Simulation summary

| crystal | space group | theory | result |
|---|---|---|---|
| Pt2 Sc1 | Fd-3m, no. 227 | r2SCAN meta-GGA | ρ_calc 13.87 g/cm3; cohesive energy (E_coh) 6.14 eV/atom; electronic density of states at the Fermi level N(EF) 0.82 per eV per atom |
| Cr1 Nb1 O6 Ra2 | Fm-3m, no. 225 | r2SCAN+U | net magnetic moment μ 0.0 μ_B/atom |
| Br6 Fe1 Sb1 Tl1 | P-1, no. 2 | r2SCAN+rVV10 | ρ_calc 4.98 g/cm3; E_compound − E_competing phases 33 meV/atom; cohesive energy (E_coh) 2.83 eV/atom |
| H1 Ni9 | P-3m1, no. 164 | r2SCAN meta-GGA | ΔHf 0.0 eV/atom |
| NiGaVO5 | C2/c | r2SCAN+U | ΔHf -2.0 eV/atom |
| CuCoCr4S8 | F-43m | r2SCAN meta-GGA | net magnetic moment μ 0.6 μ_B/atom |
| Cd2 La1 | P6/mmm, no. 191 | r2SCAN meta-GGA | V/N 27 Å³ per atom |
| Ba1 C5 K3 N3 | Amm2, no. 38 | HSE06 hybrid DFT | calculated band gap 3.6 eV |